The (100) surface of Mg4ZnIn5 (P-1) (10.1 Å film) was studied in r2SCAN+D3(BJ)-ATM, where its E_surf equals 0.71 J/m².

The (100) surface of Zr2AuC (Cmcm) (8.1 Å film) was studied in HISS, where its computed energy gap equals 0.00 eV.

Within PBEsol+DMFT, a freestanding sheet of HfVSe4 (No. 11) (1-layer slab) is found to have a maximum long-time d-shell magnetic moment in the paramagnetic phase of 0.951 Bohr magnetons, a maximum instantaneous local moment of a d shell of 1.991 Bohr magnetons and a m*/m_band of 1.831.

D022 TiAl3 was studied in HISS, where its electronic density of states near the Fermi level (within about 0.4 eV) equals 0.337 states/eV per atom.